{"formula": "gaseous Nb(NtBu)(NEt2)", "case": "name: (tert-butylimido)(diethylamido)niobium", "xc": "G0W0@ωB97X-D3(BJ)//ωB97X-D3(BJ)", "remark": "not checked against measurements; a ground state's spin is unsure", "binding energy of occupied level 1 (counted from the highest, with levels of like energy grouped) [eV]": 6.4, "binding energy of occupied level 2 (counted from the highest, with levels of like energy grouped) [eV]": 6.5, "binding energy of occupied level 3 (counted from the highest, with levels of like energy grouped) [eV]": 8.1, "binding energy of occupied level 4 (counted from the highest, with levels of like energy grouped) [eV]": 8.8, "binding energy of occupied level 5 (counted from the highest, with levels of like energy grouped) [eV]": 10.8, "binding energy of occupied level 6 (counted from the highest, with levels of like energy grouped) [eV]": 10.9}
{"formula": "gaseous BCl2(NiPr2)", "case": "name: dichloro(diisopropylamino)borane", "xc": "G0W0@ωB97X-D3(BJ)//ωB97X-D3(BJ)", "binding energy of occupied level 1 (counted from the highest, with levels of like energy grouped) [eV]": 9.5, "binding energy of occupied level 2 (counted from the highest, with levels of like energy grouped) [eV]": 10.9, "binding energy of occupied level 3 (counted from the highest, with levels of like energy grouped) [eV]": 11.5, "binding energy of occupied level 4 (counted from the highest, with levels of like energy grouped) [eV]": 11.6, "binding energy of occupied level 5 (counted from the highest, with levels of like energy grouped) [eV]": 12.3, "binding energy of occupied level 6 (counted from the highest, with levels of like energy grouped) [eV]": 12.5}
{"formula": "gaseous SnOCl2", "case": "name: dichlorooxotin", "xc": "G0W0@ωB97X-D3(BJ)//ωB97X-D3(BJ)", "binding energy of occupied level 1 (counted from the highest, with levels of like energy grouped) [eV]": 10.7}
{"formula": "gaseous Zr(allyl)Cl3", "case": "name: (allyl)trichlorozirconium", "xc": "G0W0@ωB97X-D3(BJ)//ωB97X-D3(BJ)", "remark": "not checked against measurements", "binding energy of occupied level 1 (counted from the highest, with levels of like energy grouped) [eV]": 9.2, "binding energy of occupied level 2 (counted from the highest, with levels of like energy grouped) [eV]": 11.3, "binding energy of occupied level 3 (counted from the highest, with levels of like energy grouped) [eV]": 11.7, "binding energy of occupied level 4 (counted from the highest, with levels of like energy grouped) [eV]": 12.2, "binding energy of occupied level 5 (counted from the highest, with levels of like energy grouped) [eV]": 12.4, "binding energy of occupied level 6 (counted from the highest, with levels of like energy grouped) [eV]": 12.8}
{"formula": "gaseous Te(OH)(OEt)", "case": "name: ethoxo(hydroxo)tellurium", "xc": "G0W0@ωB97X-D3(BJ)//ωB97X-D3(BJ)", "binding energy of occupied level 1 (counted from the highest, with levels of like energy grouped) [eV]": 8.2}
{"formula": "gaseous GaCl2(dmp)", "case": "name: dichloro(3-dimethylaminopropyl)gallium", "xc": "G0W0@ωB97X-D3(BJ)//ωB97X-D3(BJ)", "binding energy of occupied level 1 (counted from the highest, with levels of like energy grouped) [eV]": 9.7}
{"formula": "gaseous ZrCl4(OMe2)", "case": "name: tetrachloro(dimethyl ether)zirconium", "xc": "G0W0@ωB97X-D3(BJ)//ωB97X-D3(BJ)", "remark": "not checked against measurements", "binding energy of occupied level 1 (counted from the highest, with levels of like energy grouped) [eV]": 11.2, "binding energy of occupied level 2 (counted from the highest, with levels of like energy grouped) [eV]": 11.7, "binding energy of occupied level 3 (counted from the highest, with levels of like energy grouped) [eV]": 11.7, "binding energy of occupied level 4 (counted from the highest, with levels of like energy grouped) [eV]": 11.9, "binding energy of occupied level 5 (counted from the highest, with levels of like energy grouped) [eV]": 12.1, "binding energy of occupied level 6 (counted from the highest, with levels of like energy grouped) [eV]": 12.2}
{"formula": "gaseous BH3(NH3)", "case": "name: amminetrihydridoboron", "xc": "G0W0@ωB97X-D3(BJ)//ωB97X-D3(BJ)", "binding energy of occupied level 1 (counted from the highest, with levels of like energy grouped) [eV]": 10.9, "binding energy of occupied level 2 (counted from the highest, with levels of like energy grouped) [eV]": 13.1, "binding energy of occupied level 3 (counted from the highest, with levels of like energy grouped) [eV]": 17.7, "binding energy of occupied level 4 (counted from the highest, with levels of like energy grouped) [eV]": 18.9}
{"formula": "gaseous TiF2Cl2", "case": "name: dichlorodifluorotitanium", "xc": "G0W0@ωB97X-D3(BJ)//ωB97X-D3(BJ)", "remark": "not checked against measurements", "binding energy of occupied level 1 (counted from the highest, with levels of like energy grouped) [eV]": 12.4, "binding energy of occupied level 2 (counted from the highest, with levels of like energy grouped) [eV]": 12.7, "binding energy of occupied level 3 (counted from the highest, with levels of like energy grouped) [eV]": 12.9, "binding energy of occupied level 4 (counted from the highest, with levels of like energy grouped) [eV]": 13.3, "binding energy of occupied level 5 (counted from the highest, with levels of like energy grouped) [eV]": 13.8, "binding energy of occupied level 6 (counted from the highest, with levels of like energy grouped) [eV]": 14.1}
{"formula": "gaseous GaH(NMe2)", "case": "name: (dimethylamido)hydridogallium", "xc": "G0W0@ωB97X-D3(BJ)//ωB97X-D3(BJ)", "remark": "not checked against measurements", "binding energy of occupied level 1 (counted from the highest, with levels of like energy grouped) [eV]": 7.9, "binding energy of occupied level 2 (counted from the highest, with levels of like energy grouped) [eV]": 8.5, "binding energy of occupied level 3 (counted from the highest, with levels of like energy grouped) [eV]": 11.0, "binding energy of occupied level 4 (counted from the highest, with levels of like energy grouped) [eV]": 11.6, "binding energy of occupied level 5 (counted from the highest, with levels of like energy grouped) [eV]": 13.2, "binding energy of occupied level 6 (counted from the highest, with levels of like energy grouped) [eV]": 13.3}
{"formula": "gaseous Mo(vinyl)F5", "case": "name: pentafluoro(vinyl)molybdenum", "xc": "G0W0@ωB97X-D3(BJ)//ωB97X-D3(BJ)", "remark": "not checked against measurements", "binding energy of occupied level 1 (counted from the highest, with levels of like energy grouped) [eV]": 11.4, "binding energy of occupied level 2 (counted from the highest, with levels of like energy grouped) [eV]": 12.0, "binding energy of occupied level 3 (counted from the highest, with levels of like energy grouped) [eV]": 14.3, "binding energy of occupied level 4 (counted from the highest, with levels of like energy grouped) [eV]": 14.6, "binding energy of occupied level 5 (counted from the highest, with levels of like energy grouped) [eV]": 14.7, "binding energy of occupied level 6 (counted from the highest, with levels of like energy grouped) [eV]": 15.2}
{"formula": "gaseous SiCpMe3", "case": "name: (cyclopentadienyl)trimethylsilane", "xc": "G0W0@ωB97X-D3(BJ)//ωB97X-D3(BJ)", "binding energy of occupied level 1 (counted from the highest, with levels of like energy grouped) [eV]": 8.3, "binding energy of occupied level 2 (counted from the highest, with levels of like energy grouped) [eV]": 9.6, "binding energy of occupied level 3 (counted from the highest, with levels of like energy grouped) [eV]": 10.9, "binding energy of occupied level 4 (counted from the highest, with levels of like energy grouped) [eV]": 11.9, "binding energy of occupied level 5 (counted from the highest, with levels of like energy grouped) [eV]": 12.7, "binding energy of occupied level 6 (counted from the highest, with levels of like energy grouped) [eV]": 13.4}
{"formula": "gaseous LaH2(OH)", "case": "name: dihydrido(hydroxo)lanthanum", "xc": "G0W0@ωB97X-D3(BJ)//ωB97X-D3(BJ)", "remark": "not checked against measurements", "binding energy of occupied level 1 (counted from the highest, with levels of like energy grouped) [eV]": 8.6, "binding energy of occupied level 2 (counted from the highest, with levels of like energy grouped) [eV]": 9.0, "binding energy of occupied level 3 (counted from the highest, with levels of like energy grouped) [eV]": 11.4, "binding energy of occupied level 4 (counted from the highest, with levels of like energy grouped) [eV]": 15.3, "binding energy of occupied level 5 (counted from the highest, with levels of like energy grouped) [eV]": 25.4, "binding energy of occupied level 6 (counted from the highest, with levels of like energy grouped) [eV]": 25.9}
{"formula": "gaseous SiF4(py)", "case": "name: tetrafluoro(pyridine)silicon", "xc": "G0W0@ωB97X-D3(BJ)//ωB97X-D3(BJ)", "binding energy of occupied level 1 (counted from the highest, with levels of like energy grouped) [eV]": 10.7, "binding energy of occupied level 2 (counted from the highest, with levels of like energy grouped) [eV]": 11.6, "binding energy of occupied level 3 (counted from the highest, with levels of like energy grouped) [eV]": 12.2, "binding energy of occupied level 4 (counted from the highest, with levels of like energy grouped) [eV]": 14.0, "binding energy of occupied level 5 (counted from the highest, with levels of like energy grouped) [eV]": 14.2, "binding energy of occupied level 6 (counted from the highest, with levels of like energy grouped) [eV]": 14.6}
{"formula": "gaseous Zn(OH)(iPr-amd)", "case": "name: (N,N'-diisopropylacetamidinato)(hydroxo)zinc", "xc": "G0W0@ωB97X-D3(BJ)//ωB97X-D3(BJ)", "binding energy of occupied level 1 (counted from the highest, with levels of like energy grouped) [eV]": 7.9}
{"formula": "gaseous MoO2Cl(OiPr)", "case": "name: chloro(isopropoxo)dioxomolybdenum", "xc": "G0W0@ωB97X-D3(BJ)//ωB97X-D3(BJ)", "remark": "not checked against measurements", "binding energy of occupied level 1 (counted from the highest, with levels of like energy grouped) [eV]": 11.5, "binding energy of occupied level 2 (counted from the highest, with levels of like energy grouped) [eV]": 11.6, "binding energy of occupied level 3 (counted from the highest, with levels of like energy grouped) [eV]": 12.0, "binding energy of occupied level 4 (counted from the highest, with levels of like energy grouped) [eV]": 12.7, "binding energy of occupied level 5 (counted from the highest, with levels of like energy grouped) [eV]": 13.5, "binding energy of occupied level 6 (counted from the highest, with levels of like energy grouped) [eV]": 13.6}